DFT results

According to r²SCAN, K2NaAlF6 (space group Fm-3m, No. 225) has a bulk modulus of 54 GPa.
According to r2SCAN+U, GaMoF6 (space group R-3, No. 148) has a bulk modulus of 34 GPa.
According to r²SCAN, ZnInPS (space group R3m) has a bulk modulus of 69 GPa.
At the r2SCAN+rVV10 level, Sr4BiAsO (space group I4mm, No. 107) shows a bulk modulus of 45 GPa.
According to r²SCAN, ZrV (space group Fd-3m, No. 227) has a bulk modulus of 123 GPa.
According to r2SCAN+U, LiNi3AlO5 (space group C2/m, No. 12) has a bulk modulus of 192 GPa.
At the r²SCAN level, ZnIrF6 (space group R-3, No. 148) shows a bulk modulus of 39 GPa.
At the r2SCAN+rVV10 level, CsS3Br2 (space group P-1, No. 2) shows a bulk modulus of 10 GPa.
According to r2SCAN+rVV10, Zn2Sn2As3P (space group C2, No. 5) has a bulk modulus of 68 GPa.
At the r²SCAN level, Y2MnAl3 (space group R-3m, No. 166) shows a bulk modulus of 79 GPa.
At the r²SCAN level, ZnIn2SiN4 (space group I-42m) shows a bulk modulus of 169 GPa.
At the r²SCAN level, SrLaIn (space group Pnma) shows a bulk modulus of 29 GPa.